a-Si3N4 with 4.3 NH2/nm² and 4.3 NH/nm², reaction Ru(tmm)(CO)3 → Ru(tmm)(CO)2* + CO (Ru(tmm)(CO)3 = tricarbonyl(trimethylenemethane)ruthenium) at a full inhibitor layer of pivalic acid (bound by tBuCOOH + NH2* → C5H9O2* + NH3; 3.4 per nm²), less one molecule per cell,, 1.16 nm² slab cell, gas phase at 10 Pa by transition-state theory on r2SCAN+rVV10 (remark: not checked against measurements; an unconfirmed saddle; its edge-sharing tetrahedra may be unusually reactive; one patch of a glass that a learned potential made; the slab has a lower form; with estimated vibrations) -> log10 of the net rate per site in s⁻¹, ignoring competing reactions (150 °C) -25.4, log10 of the net rate per site in s⁻¹, ignoring competing reactions (250 °C) -20.6, log10 of the net rate per site in s⁻¹, ignoring competing reactions (350 °C) -17.3